First-principles data

According to RPBE, diffusion of the interstitial N along the coincidence interface of B20 CoSi(001) with Ti-terminated TiN(111) (6:15 surface unit cells, twist angle 0°, in-plane strain in TiN of 1.5% and -2.4%) (remark: the same calculation in r2SCAN missed its lab check; an idealized interface; not relaxed in its magnetic state; the interface was relaxed in a higher electronic state) has a segregation energy referenced to the identical defect in bulk CoSi (negative values favor segregation) of -3.39 eV.
According to r²SCAN, diffusion of the Si vacancy along the coincidence interface of B20 CoSi(001) with O-terminated α-quartz SiO2(0001) (8:7 surface unit cells, twist angle 0°, in-plane strain in SiO2 of 2.9% and 1.8%) (remark: this method missed its lab check; an idealized interface; the host has moments that may be an artifact; not relaxed in its magnetic state; r2SCAN probably overstates its magnetism; the interface was relaxed in a higher electronic state) has a segregation energy referenced to the identical defect in bulk CoSi (negative values favor segregation) of -1.36 eV.